Computed values

[r2SCAN molecular dynamics] F-substituted a-HfO2 that started with 6.7 OH per nm², with 5.0 F per nm² replacing OH, recoil ejection of HfF from the surface, kick along the outward normal to the group HfF as a whole with ligands that it shared with its neighbours, which has 5 Hf-O and 1 F-Hf bonds to the surface and whose Hf lies 4.36 Å below the highest atom, 1.19 nm² cell at 0 K (remark: not checked against measurements; may be off, as the trajectory didn't conserve energy well; a learned potential made the glass): residual outward E_trans of escaped HfF2O (est., E_recoil = 26.71 eV) = 0.59 eV